* YbAsS [Pnma, orthorhombic]: DFT-r2SCAN average Bader volume per Yb atom 15.0 Å³, average Bader volume per As atom 23.9 Å³, average Bader volume per S atom 25.9 Å³
* ordered Na0.75Li0.25Br [Cmmm, orthorhombic]: r²SCAN+rVV10 average Bader volume per Na atom 9.3 Å³, average Bader volume per Li atom 4.2 Å³, average Bader volume per Br atom 40.6 Å³
* Au4AgPd3 [I4/mmm, tetragonal]: DFT-r2SCAN average Bader volume per Pd atom 15.4 Å³, average Bader volume per Ag atom 14.9 Å³, average Bader volume per Au atom 17.6 Å³
* Al2Ni2Y [I4/mmm, tetragonal]: DFT-r2SCAN average Bader volume per Y atom 15.4 Å³, average Bader volume per Ni atom 22.9 Å³, average Bader volume per Al atom 10.1 Å³
* TlPr3 [Pm-3m, cubic]: DFT-r2SCAN average Bader volume per Pr atom 28.6 Å³, average Bader volume per Tl atom 41.4 Å³
* MnV3Zr2 [R-3m, rhombohedral]: DFT-r2SCAN average Bader volume per Zr atom 16.2 Å³, average Bader volume per V atom 16.2 Å³, average Bader volume per Mn atom 19.0 Å³
* Na2B2S5 [Pnma, orthorhombic]: DFT-r2SCAN average Bader volume per Na atom 10.7 Å³, average Bader volume per B atom 4.2 Å³, average Bader volume per S atom 32.8 Å³
* Ag2MgSiS4 [I-42m]: DFT-r2SCAN average Bader volume per Ag atom 22.1 Å³, average Bader volume per Mg atom 6.6 Å³, average Bader volume per Si atom 5.9 Å³, average Bader volume per S atom 29.2 Å³